Formula  System  Theory  d_min(Sr–Si), q = +4 [Å]  Sr off-site displacement, q = +4 [Å]  d_min(Sr–Si), q = +3 [Å]  Sr off-site displacement, q = +3 [Å]  d_min(Sr–Si), q = +2 [Å]  Sr off-site displacement, q = +2 [Å]
3C-silicon carbide  Sr_C defect  HSE06  2.63  0.15  2.67  0.11  2.49  0.92